Computed values

AgRh(SO4)2 [C2/m] / r2SCAN shifted to the HSE06 gap / n (λ = 589 nm, E at 42° to a): 1.93 / b-axis refractive index at 589 nm: 1.96 / RI at 589 nm (39° from the c axis): 2.07
ZnPtF6 [P-31c] / r2SCAN shifted to the HSE06 gap / index of refraction at 589 nm for light polarized perpendicular to the c-axis: 1.75 / refractive index for 589 nm light polarised parallel to the c-axis: 1.77
La2CuSbS5 [Ima2] / r2SCAN shifted to the HSE06 gap / na(589 nm): 3.48 / b-axis refractive index at 589 nm: 3.33 / refractive index for 589 nm light polarised parallel to the c-axis: 3.28
CeCl3·7H2O [P-1] / r2SCAN+rVV10 shifted to the HSE06 gap / refractive index for 589 nm light polarised parallel to the c-axis: 1.52 / refractive index nearly perpendicular to (100) at a wavelength of 589 nm: 1.53 / refractive index n along b* at 589 nm: 1.55